When ScAl3N4 in Pm-3m is calculated with r2SCAN meta-GGA, the lattice constant a is 4.190 Å.
When the (010) surface of Al3BP4 in Cm (7.4 Å film) is calculated with PBE0@PBE, the ionization energy is 6.36 eV.
We ran PBEsol+D3 on a neutral V_In center (next to 1 P and 3 Sb) in ordered InP0.5Sb0.5 in R3m (32-atom cell, from the pure elements) (remark: doubtful: it includes the strain energy of another functional's geometry) and found that its formation energy is 1.75 eV.
When Ta2NbSi6(001) surface in C222 (19.8 Å film) is calculated with rev-vdW-DF2, the density of states within about 0.2 eV of the Fermi level is 0.583 states/eV per atom.
When SrSnO2(010) surface in P2_1/m (4.4 Å film) is calculated with DFT (PBEsol), the ionization energy is 4.46 eV.
When Co in Fm-3m is calculated with TPSS, the net magnetic moment is 1.62 μB/atom. As measured, it has a saturation moment per atom of 1.7 μB (fcc, bulk phase value).
When TiCoNiSi6 in P3m1 is calculated with DFT (PBEsol), the density of states within about 0.4 eV of the Fermi level is 0.299 states/eV per atom.
We ran DFT (PBEsol) on Sc3AlN4 in R-3m and found that its lattice constant a is 3.097 Å and its lattice constant c is 30.16 Å.
When CaZnF4 in C2/c is calculated with DFT-LDA, the calculated widest gap near the Fermi level is 5.084 eV and the calculated gap between filled and empty levels is 5.084 eV.
We ran PBE+D3 on an ultrathin sheet of Sb2S3 in R-3m (1 layer) and found that its electron affinity is 5.19 eV.
When Sc2InAlGaN5 in C2/m is calculated with r2SCAN meta-GGA (remark: doubtful: it includes the strain energy of another functional's geometry), the energy of mixing from Sc2InAl2N5 and Sc2InGa2N5 in the R-3m structure is 3.627 meV/atom.
When an Al_Pt center in Na2PtO3 in Fddd (1 in 4) is calculated with DFT (PBE), the largest spin moment on one atom is 0.224 μB.
When the (11-20) surface of Be3ZnS2Se2 in R3m (5.4 Å film) is calculated with WC (remark: doubtful: it includes the strain energy of another functional's geometry), the surface energy is 0.64 J/m2.
We ran DFT (PBE) on the (11-20) surface of FePd in R-3m (8.0 Å film) and found that its density of states within about 0.2 eV of the Fermi level is 0.829 states/eV per atom, its spin polarisation near the Fermi level is -66.61 % and its largest spin moment on one atom is 2.985 μB.
We ran DFT (PBE) on Ca2Si3B in R32 and found that its formation energy is -0.26 eV/atom.
When δ′-NbN(11-20) surface (9.0 Å film) is calculated with DFT (PBEsol), the work function is 3.96 eV. Measurements on NbN (phase not stated) find a work function of 3.92 eV.
We ran revPBE on the (110) surface of FeCoO2 in P4/mmm (8.5 Å film) (remark: not the ground state; doubtful: it includes the strain energy of another functional's geometry) and found that its surface energy is 0.29 J/m2.
When ordered TiSi0.5Ge0.5(100) surface in C2/m (4.4 Å film) is calculated with DFT (PBE), the work function is 3.63 eV.
When InGaPAs in Pmn21 is calculated with GW (G₀W₀@PBE), the calculated band gap is 0.85 eV.
We ran DFT-LDA on an ultrathin sheet of Ga3Te2Se and found that its ionization energy is 5.24 eV.
When Mg4In8Sb3As in Cm is calculated with DFT (PBEsol), the formation energy is -0.08 eV/atom.
When a neutral V_N center (site 4 of 6) in ordered Sc0.5In0.5N in P3m1 (36-atom cell) is calculated with r2SCAN meta-GGA, the calculated widest gap near the Fermi level is 0.860 eV and the calculated gap between filled and empty levels is 0.000 eV.
We ran vdW-DF2 on fluorite-type NiSi2(111) surface (12.4 Å film) (remark: doubtful: it includes the strain energy of another functional's geometry) and found that its surface energy is 0.68 J/m2.
When ordered Ta0.5Nb0.5B2 in Immm is calculated with revPBE (remark: doubtful: it includes the strain energy of another functional's geometry), the energy of mixing from TaB2 and NbB2 in the P6/mmm structure is -5.317 meV/atom.
We ran r2SCAN meta-GGA on an As_S center in Li3NbS4 in P-43m (25% As) and found that its lattice constant a is 6.111 Å and its mean distance from the doped site to its 4 nearest neighbours is 2.724 Å.
We ran PET-OMat-S (machine-learned potential) on Pt2GaSb(100) surface in Pmn2_1 (3.8 Å film) and found that its surface energy is 0.68 J/m2.
When a neutral V_Te center (next to 4 Te and 2 Zr) in a sheet of ZrTe5 (36-atom cell) is calculated with DFT (PBE) (remark: doubtful), the work function is 4.47 eV.
When a neutral V_N center (site 4 of 8) in ordered Ge1.5Si1.5N4 in Pm (28-atom cell, from the pure elements) is calculated with DFT (PBEsol), the formation energy is 4.54 eV.
When the (11-20) surface of CoCu in R-3m (4.9 Å film) is calculated with DFT (PBEsol), the mean distance to the nearest neighbour is 2.372 Å, the distance between the film's outermost nuclei is 3.672 Å and the shortest distance between two atoms is 2.324 Å.
When an ultrathin sheet of 2H-SnS2 (1 layer) is calculated with r2SCAN+D3(BJ), the electron affinity is 5.16 eV. Experiment gives SnS2 (P-3m1) an electron affinity of 4.16 eV (single crystal, 300 K, slight surface contamination, possible band bending, XPS and IPES).
We ran optB88-vdW on ordered Hf0.5Ti0.5Si(010) surface in P2_1/m (7.4 Å film) (remark: doubtful: it includes the strain energy of another functional's geometry) and found that its surface energy is 1.98 J/m2.
We ran DFT (PBEsol) on CsRbClBr in P4mm and found that its mean electronic relative permittivity is 2.995.